HfTa3Se3O5 (Pmm2) / DFT-LDA (remark: doubtful: it includes the strain energy of another functional's geometry) / mixing energy relative to HfTa3O8 and HfTa3Se8 in the Pmmm structure: 103.5 meV/atom